DFT results

formula; symmetry; functional; density ρ [g/cm3]; signed distance to the hull of all other phases (positive above) [meV per atom]; DOS at the Fermi level [per eV per atom]
Ti2O2Te; C2; r²SCAN+U; 5.71; 192; 0.21